Calculated properties

ScAgTe₂ (No. 164) was studied in r2SCAN+rVV10 (remark: doubtful: it includes the strain energy of another functional's geometry), where its E_form equals -0.93 eV atom⁻¹.

Within LDA, ordered Cd₀.₅Zn₀.₅Se₀.₇₅Te₀.₂₅ (No. 8) (remark: doubtful: it includes the strain energy of another functional's geometry) is found to have an E_form of -0.53 eV atom⁻¹.

Within SevenNet-l3i5 (machine-learned potential), ordered Cs₀.₂₅Na₀.₂₅K₀.₅I (No. 10) is found to have an E_form of -1.53 eV atom⁻¹.

ordered ZrTaSi₀.₂₅Ge₀.₇₅ (No. 38) was studied in PET-MAD-S 1.6 (machine-learned potential), where its E_form equals -0.72 eV atom⁻¹.

Within TM, Ga3PSb2 (Pmm2) (remark: doubtful: it includes the strain energy of another functional's geometry) is found to have an E_form of -0.13 eV atom⁻¹.

Ir8PdPt (P4/m) was studied in PET-OMat-S (machine-learned potential), where its E_form equals 0.06 eV atom⁻¹.

K2AuCl4 (P4/mmm) was studied in r²SCAN, where its E_form equals -1.46 eV atom⁻¹.

Within LDA, CaNbNO₂ (No. 99) (remark: doubtful: it includes the strain energy of another functional's geometry) is found to have an E_form of -2.59 eV atom⁻¹.

Ti₂MoAl₂ (No. 12) was studied in GGA-PBEsol, where its E_form equals -0.30 eV atom⁻¹.

Within SevenNet-0 (machine-learned potential), SrGeNb₂O₈ (No. 12) is found to have an E_form of -2.43 eV atom⁻¹.

Within GGA-PBEsol, Li₂Be₂PBi (No. 99) is found to have an E_form of -0.26 eV atom⁻¹.

ZrV2B6 (P6/mmm) was studied in rev-vdW-DF2 (remark: doubtful: it includes the strain energy of another functional's geometry), where its E_form equals -0.78 eV atom⁻¹.

Ca₃BPO₃ (No. 194) was studied in r²SCAN, where its E_form equals -2.60 eV atom⁻¹.

cobalt digermanide (No. 189) was studied in r²SCAN, where its E_form equals 0.20 eV atom⁻¹.

TaV₃C₂N₂ (No. 156) was studied in PET-OMAD-S (machine-learned potential), where its E_form equals -0.78 eV atom⁻¹.

Mn₂FeOsSi₈ (No. 139) was studied in HSE, where its E_form equals 0.02 eV atom⁻¹.